Calculated properties

| Crystal | Space group | measured | Functional | Calculated energy gap [eV] |
|---|---|---|---|---|
| GaAlS3 (gallium aluminum sulfide) | Pnma | - | HSE06 | 3.82 |
| BeAl2Si34C36 | Cm | - | DD-r2SCANH | 2.87 |
| Sn2GeO6 | P321 | - | HSE06 | 3.46 |
| cubic cesium lead chloride | - | - | r2SCAN | 2.46 |
| IrVO4 (iridium vanadium oxide) | Cmcm | - | HSE06 | 1.82 |
| Li2MgHf2N4 (lithium magnesium hafnium nitride) | R-3m | - | HSE06 | 2.55 |
| Rb2NaLiCa4I12 | P21/c | - | r2SCAN+rVV10 | 4.25 |
| WSi2N4 | P63/mmc | - | HSE06 | 2.60 |
| SrHfSiO5 | C2/c | - | HSE06 | 6.52 |
| Ca5La6PdGa18O6S36 | P1 | - | HSE06 | 2.28 |
| Ca27SnC27Se8 | P-6m2 | - | B3LYP | 1.13 |
| indium monosulfide | Pnnm | band gap 2.07 eV (orthorhombic, 4.2 K) | HSE06 | 2.25 |
| SrCa2O3 (strontium calcium oxide) | Immm | - | HSE06 | 5.06 |
| ferroelectric orthorhombic zirconium dioxide | - | ZrO2 (phase not stated): band gap 5.8 eV | HSE06 | 5.50 |
| KTl3Cr2V2Cl10F2 | P1 | - | HSE06 | 2.72 |
| bismuth iron garnet (Bi3Fe5O12) | - | - | r2SCAN+rVV10 | 1.71 |